compound & symmetry & system & method & remark & result & lab value \\
\hline
Fe2PBr & R-3m & at 9 GPa & revTPSS & - & magnetic moment per atom 0.49 μB per atom & - \\
Be$_2$MgZn$_2$O$_5$ & Cm, #8 & ε$_{biax}$ = +1.5% in the (001) plane & PBEsol & - & longest center-to-vertex distance in the Zn coordination polyhedron 1.981 Å; strain component in the direction normal to (001) -2.123 % & - \\
TiWAl$_6$ & C2/m, #12 & -1.5% axial strain in the [010] direction & EAM (force field) & - & average volume per atom 16.8 Å^3/atom & - \\
elpasolite (K$_2$NaAlF$_6$) & - & - & PBE & - & effective mass of electrons 0.54 m_e & - \\
MoReS4 & - & sheet, -0.8% biaxial strain in its plane & PBE & without LO-TO splitting & maximum zone-center phonon frequency (no LO-TO splitting) 405 cm⁻¹ & - \\
Al$_2$NP & Cm, #8 & - & PBEsol+D3 & doubtful: the gap is so narrow that the bands may be inverted & harmonic average of the effective mass of holes over crystal directions 0.451 m_e & - \\
beta-Si$_3$N$_4$ & - & - & r2SCAN & - & calculated E$_g$ (direct) 5.198 eV & Si3N4 (c (cubic), Fd-3m): band gap 4.8 eV \\
HfTi3S8 & P-4m2 & - & PBE & - & E$_{form}$ -1.04 eV per atom & - \\